DFT results

crystal  space group  case  method  remark  result
GaAlO3  Imma  -  PBEsol  -  formation energy per atom -2.4 eV/atom
Fe6Co5Ni  Cmmm  +1% equibiaxial strain in (001), other strain components zero  r2SCAN  -  mean nearest-neighbor separation 2.466 Å; min. Co–1NN distance 2.463 Å; largest Co–ligand distance in the first coordination shell 2.484 Å
Ge3C  Cm  -  PET-OMat-S (machine-learned potential)  without LO-TO splitting  highest phonon wavenumber at q = 0 (without LO–TO splitting) 846 1/cm
Sc3Ga2AlN6  Cm  -  PBE  -  lowest zone-center optical phonon frequency (negative if imaginary) 112.3 1/cm; average electronic part of the relative permittivity 6.343; n∞ (orientational average) 2.519